First-principles data

Calculations on MgCo2Pd9 (I4/mmm, tetragonal) with EAM (force field) yield a B0 of 181 GPa.
Calculations on Hf2VS6 (R-3, rhombohedral) (at 2 GPa) with vdW-DF2 yield an electron spin polarization in an energy window around EF of 93.98 % and a largest atomic spin magnetic moment of 1.206 Bohr magnetons.
With DFT (LDA), we obtain for SiSb (R3m) a density of electronic states g(E) within roughly 0.2 eV on either side of the Fermi level of 0.055 states/eV per atom, a Hill shear modulus of 23.05 GPa, an E_VRH of 56.31 GPa, a second-order elastic constant C11 of 110.9 GPa, a second-order elastic constant C12 of 30.38 GPa and a second-order elastic constant C13 of 16.24 GPa.
With DFT (r2SCAN), we obtain for CdAg3 (C2/m, monoclinic) a V/N of 18 Å³ per atom.
With WC, we obtain for Ca2IrInO6 (C2/m, monoclinic) a magnetic moment of 0.2 μB/atom.
Calculations on Li2Ta2SeTe3 (P3m1) with DFT (PBEsol) yield a second-order elastic constant C13 of 35.70 GPa, a second-order elastic constant C33 of 85.68 GPa, a second-order elastic constant C44 of 35.58 GPa, a Poisson's ratio (Hill) of 0.229, a longitudinal sound velocity vl (polycrystalline) of 3.689 km/s and a speed of sound (shear waves, polycrystal) of 2.187 km/s.
Calculations on palmierite-type Ba3Nb2O8 (at 4.5 GPa) with M08-SO yield a theoretical energy gap of 8.3 eV.
Calculations on Pt4CuZn3 (I4/mmm, tetragonal) (+3% biaxial strain in the (110) plane, other dimensions held) with PET-OMat-S (machine-learned potential) yield a total energy per atom referenced to zero strain of 28.87 meV atom⁻¹ and a half-trace of the in-plane stress tensor (compression negative) of 9.900 GPa.